Computed values

compound & space group & method & bulk modulus [GPa] \\
\hline
ZnInMoO4 & Imma, orthorhombic & r²SCAN+U & 162 \\
Tl6Ba6Hf4IrTa7O36 & P-3m1, trigonal & r2SCAN & 186 \\
LiAgAl2Te4 & I-4, tetragonal & r²SCAN+rVV10 & 40 \\
CaAc2AgAs3 & R3m, rhombohedral & r²SCAN+rVV10 & 56 \\
FeInTe2 & Fdd2, orthorhombic & r²SCAN+rVV10 & 21 \\
antimony arsenide (SbAs) & R-3m, rhombohedral & r2SCAN & 36 \\
Ca2Fe3RuGe4 & P1, triclinic & r2SCAN & 92 \\
V5Si4O13F2 & P1, triclinic & r²SCAN+rVV10 & 57 \\